Calculated properties

At the r²SCAN level, silicon-site lanthanum (LaSi) in Si₄N₂O₅ glass (averaged over sites, EF = E_VBM, chemical potentials from dhcp La and bulk Si) (remark: the same calculation in HSE06 failed its lab check in oxides; a learned potential made the glass) shows a formation energy of the 0 charge state of 1.78 eV and a formation energy of the -1 charge state of 2.66 eV.